When orthorhombic Cu2SnSe2Te [Imm2] is calculated with r2SCAN+rVV10, the ΔHf is -0.26 eV per atom.